an O vacancy near the interface of amorphous ZrO2 on amorphous SiO2, 5.6 Å into the amorphous ZrO2 from interface 1, at a site bonded to 3 Zr by r2SCAN (remark: one site in one model; the glass itself may hold the carrier; a lower structure may be missing; the same calculation in HSE06 missed its lab check) -> Fermi level above the amorphous ZrO2 VBM at which charge states +2 and +1 have equal formation energy 3.25 eV
H interstitial near the amorphous ZrO2/amorphous Al2O3 interface, 0.6 Å from interface 1 in a-Al2O3, bonded to 1 O for q = +1 and to 2 Zr for q = -1 by TASK (remark: one site in one model; the same calculation in HSE06 missed its lab check) -> Fermi level above the amorphous ZrO2 VBM at which charge states +1 and -1 have equal formation energy 3.25 eV